DFT results

With BEEF-vdW, we obtain for MgZn3Po4 [P-43m, cubic] an energy of formation of -0.34 eV per atom.
Calculations on AgAlSTe [C2, monoclinic] (C2 configuration) with PBEsol+D3(BJ) (remark: doubtful: it includes the strain energy of another functional's geometry) yield an energy of formation of -0.44 eV per atom.
Calculations on SrAl2HfO6 [P-6m2, hexagonal] with rMS-RPBEl (remark: doubtful: it includes the strain energy of another functional's geometry) yield an energy of formation of -2.04 eV per atom.
With MACE-MPA-0 (machine-learned potential), we obtain for ScZrP2 [Imma, orthorhombic] an energy of formation of -1.46 eV per atom.